transition-state theory on rev-vdW-DF2//r2SCAN+rVV10 run on a-SiO2 (4.1 OH/nm²), tricarbonyl(trimethylenemethane)ruthenium adsorbed on a full inhibitor layer of butanoic acid (bound by nPrCOOH + OH* → C4H7O2* + H2O; 3.4 per nm²), less one molecule per cell,, in-plane cell area 1.45 nm² (remark: not checked against measurements; one patch of a glass that a learned potential made; the slab has a lower form; with estimated vibrations) finished: lg(k_des/s⁻¹), molecular desorption, T = 150 °C = 12.4